Simulation summary

Crystal & Symmetry & Case & Functional & Remark & Result & lab value \\
\hline
Si7C & Cm, no. 8 & - & r²SCAN & - & theoretical energy band gap 0.00 eV & - \\
Na2TeO3 (disodium tellurite) & P-3, no. 147 & - & GGA-PBEsol & - & K0 38 GPa & - \\
Al2LuYO6 & R32, no. 155 & - & GGA-PBE & - & mean electronic dielectric constant ε∞ 4.149; polarization-averaged long-wavelength refractive index 2.037; optical birefringence (extraordinary minus ordinary) -0.044 & - \\
Mo2S3Te & - & sheet & WC & doubtful & valence band maximum below the vacuum level 5.92 eV & - \\
Fe2Pt3PdNi2 & Cmmm & Co substituting for Fe, 25% Co & GGA-PBE & - & density of states within about 0.4 eV of the Fermi energy 1.045 states/eV per atom; spin polarization near the Fermi level -54.41 %; total magnetic moment per cell 17.69 μB; maximum atom-resolved spin moment 3.199 μB & - \\
LaYAl2O6 & R32 & Lu substituting for Y, 1 in 4 & PET-OMat-S (machine-learned potential) & - & energy of substitution 0.14 eV & - \\
ZnSiN2 & P3m1 & neutral Si interstitial, under -0.75% of biaxial strain in the (0001) plane (on the ordered crystal's own axes), 36-atom cell, from the pure elements & DFT-LDA & doubtful: it includes the strain energy of another functional's geometry & energy of formation 3.50 eV & - \\
ZrTiGe2 & Pmma & neutral Ge-on-Zr antisite, 32-atom cell, from the pure elements & GGA-PBE & doubtful: it includes the strain energy of another functional's geometry & energy of formation 2.33 eV & - \\
alpha-quartz silicon dioxide(10-10) & - & film thickness 10.0 Å & GGA-PBE & - & theoretical energy band gap 3.86 eV & bulk SiO2 (quartz, P3121): band gap = 9.0 eV (approximate) \\
AlGa3O6 & R3, no. 146 & neutral Ga_Al, calculated in a cell of 40 atoms & r²SCAN & - & average outward displacement of the defect's nearest neighbors 0.051 Å; maximum change in position of a host atom 0.064 Å & - \\
Bi2O2Se (bismuth oxyselenide) & I4/mmm, no. 139 & (101) face, film thickness 11.1 Å & r2SCAN+rVV10 & - & valence band maximum below the vacuum level 4.81 eV & Bi2O2Se (I4/mmm): ionisation energy = 5.1 eV (n-type, valence band level) \\
Pb4S3Se(11-20) & R-3m, no. 166 & film thickness 8.4 Å & GGA-PBEsol & - & mean nearest-neighbour distance 2.740 Å; vertical distance between the film's topmost and bottommost nuclei 6.322 Å; minimum distance between any two atoms 2.717 Å & - \\